According to rev-vdW-DF2, AlH(CH3)Cl on Al-terminated NiAl(100) has a ΔE_ZPE,ads of 0.05 eV, a net Bader charge of the adsorbate of -1.19 e, a work-function difference between the surface with and without the adsorbate, one adsorbate per 1.0 nm² of 0.03 eV and a maximum harmonic vibrational wavenumber of the adsorbate of 3019 1/cm.